Calculated properties

Crystal & Space group & System & Theory & Remark & Result \\
\hline
rhombohedral lanthanum aluminium oxide & - & Fe$_{\mathrm{Al}}$ defect, net spin 5 μB at charge 0 and 4 μB at charge -1 & DD-r²SCAN + one-dimensional multiphonon theory with HSE06 coupling & from an extrapolated curve; other routes probably dominate; depends on where the coupling is taken; such values missed their lab check badly, and real capture can be far faster & electron capture cross section by direct multiphonon emission at 300 K for the defect in charge state 0 2.3e-19 cm² \\
MgO & Fm-3m & Pb on Mg's site, net spin 1 μB at charge +1 and 0 μB at charge 0 & r²SCAN + one-dimensional multiphonon theory with HSE06 coupling & other routes probably dominate; such values missed their lab check badly, and real capture can be far faster & electron capture cross section by direct multiphonon emission at 300 K for the defect in charge state +1 2.2e-19 cm²; σ$_{p}$(T = 300 K) for direct multiphonon capture of a hole at a defect of charge 0 2.7e-21 cm² \\
alpha-quartz GeO2 & P3121 & vacancy of O, net spin 1 μB at charge +1 and 0 μB at charge 0, in a metastable form at charge +1 & r²SCAN + one-dimensional multiphonon theory with HSE06 coupling & one charge is never the lowest (negative U); from an extrapolated curve; such values missed their lab check badly, and real capture can be far faster & σ$_{p}$(T = 300 K) for direct multiphonon capture of a hole at a defect of charge 0 2.3e-16 cm² \\
wurtzite gallium mononitride & - & (S$_{\mathrm{N}}$–Mn$_{\mathrm{Ga}}$) defect complex, net spin 4 μB at charge +1 and 5 μB at charge 0, in a metastable form at charge +1 & HSE06 + one-dimensional multiphonon theory & the carrier changes its orbital on the way; from an extrapolated curve; such values missed their lab check badly, and real capture can be far faster & σ$_{p}$(T = 300 K) for direct multiphonon capture of a hole at a defect of charge 0 3.5e-15 cm²; σ$_{p}$(T = 150 K) for direct multiphonon capture of a hole at a defect of charge 0 3.3e-15 cm²; σ$_{p}$(T = 450 K) for direct multiphonon capture of a hole at a defect of charge 0 4.2e-15 cm²; direct multiphonon rate coefficient for hole capture at T = 300 K into the defect with initial charge q = 0 3.5e-08 cm³/s; activation energy of the hole capture cross section near 300 K for charge state 0 0.01 eV \\
cuprite red copper oxide & - & H$_{\mathrm{i}}$ defect, net spin 0 μB at charge +1 and 1 μB at charge 0, in a metastable form at charge +1 & r²SCAN + one-dimensional multiphonon theory with HSE06 coupling & other routes probably dominate; depends on where the coupling is taken; such values missed their lab check badly, and real capture can be far faster & σ$_{p}$(T = 300 K) for direct multiphonon capture of a hole at a defect of charge 0 1.6e-17 cm² \\
zinc-blende InP & F-43m & P on In's site, net spin 0 μB at charge +2 and 1 μB at charge +1 & HISS + one-dimensional multiphonon theory with HSE06 coupling & from an extrapolated curve; near or past the s-wave limit, so it only shows fast capture; depends on where the coupling is taken; such values missed their lab check badly, and real capture can be far faster & electron capture cross section by direct multiphonon emission at 300 K for the defect in charge state +2 3.8e-13 cm² \\
diamond cubic Si & Fd-3m & As on Si's site next to As on Si's site, net spin 1 μB at charge +1 and 0 μB at charge 0 & DD-r²SCAN + one-dimensional multiphonon theory with HSE06 coupling & it has rearranged away from the named sites; the pair isn't bound at some charges; one vibration describes it poorly; from an extrapolated curve; such values missed their lab check badly, and real capture can be far faster & σ$_{p}$(T = 300 K) for direct multiphonon capture of a hole at a defect of charge 0 1.1e-15 cm² \\
anatase titanium(IV) oxide & I4$_{1}$/amd & Bi$_{\mathrm{Ti}}$ defect, net spin 0 μB at charge +1 and 1 μB at charge 0 & HSE06 + one-dimensional multiphonon theory & one charge is never the lowest (negative U); other routes probably dominate; such values missed their lab check badly, and real capture can be far faster & electron capture cross section by direct multiphonon emission at 300 K for the defect in charge state +1 9.8e-20 cm²; electron capture cross section by direct multiphonon emission at 150 K for the defect in charge state +1 1.9e-19 cm²; electron capture cross section by direct multiphonon emission at 450 K for the defect in charge state +1 6.5e-20 cm²; direct multiphonon rate coefficient for electron capture at T = 300 K into the defect with initial charge q = +1 1.2e-12 cm³/s; activation energy of the electron capture cross-section near 300 K, charge state +1 -0.03 eV \\
cubic boron monoarsenide & F-43m & Sc$_{\mathrm{B}}$ defect, net spin 1 μB at charge +1 and 0 μB at charge 0 & HISS + one-dimensional multiphonon theory with HSE06 coupling & it has rearranged away from the named sites; one vibration describes it poorly; from an extrapolated curve; such values missed their lab check badly, and real capture can be far faster & σ$_{p}$(T = 300 K) for direct multiphonon capture of a hole at a defect of charge 0 5.8e-15 cm² \\
hafnium zirconate (HfZrO$_{4}$) & Pc & Sb$_{\mathrm{Hf}}$ defect, net spin 1 μB at charge -2 and 0 μB at charge -3, in a metastable form at charge -3 & DD-r²SCAN + one-dimensional multiphonon theory with HSE06 coupling & one charge is never the lowest (negative U); the same atoms are lower as another defect; from an extrapolated curve; such values missed their lab check badly, and real capture can be far faster & electron capture cross section by direct multiphonon emission at 300 K for the defect in charge state -2 4.7e-19 cm² \\
cubic Y2O3 & Ia-3 & Zr on Y's site, on the Y site with 6 O neighbours at a mean 2.28 Å, net spin 1 μB at charge 0 and 0 μB at charge -1, in a metastable form at charge -1 & HSE06 + one-dimensional multiphonon theory & a lower electronic state was found; such values missed their lab check badly, and real capture can be far faster & electron capture cross section by direct multiphonon emission at 300 K for the defect in charge state 0 1.7e-16 cm²; electron capture cross section by direct multiphonon emission at 150 K for the defect in charge state 0 1.3e-17 cm²; electron capture cross section by direct multiphonon emission at 450 K for the defect in charge state 0 5.4e-16 cm²; direct multiphonon rate coefficient for electron capture at T = 300 K into the defect with initial charge q = 0 2.7e-09 cm³/s; activation energy of the electron capture cross-section near 300 K, charge state 0 0.09 eV \\
alpha-quartz silicon(IV) oxide & - & B$_{\mathrm{i}}$ defect, net spin 1 μB at charge 0 and 0 μB at charge -1, in a metastable form at charge -1 & HSE06 + one-dimensional multiphonon theory & one charge is never the lowest (negative U); a lower electronic state was found; one vibration describes it poorly; such values missed their lab check badly, and real capture can be far faster & electron capture cross section by direct multiphonon emission at 300 K for the defect in charge state 0 2e-16 cm²; electron capture cross section by direct multiphonon emission at 150 K for the defect in charge state 0 2.8e-16 cm²; electron capture cross section by direct multiphonon emission at 450 K for the defect in charge state 0 1.8e-16 cm²; direct multiphonon rate coefficient for electron capture at T = 300 K into the defect with initial charge q = 0 3.3e-09 cm³/s; activation energy of the electron capture cross-section near 300 K, charge state 0 -0.01 eV \\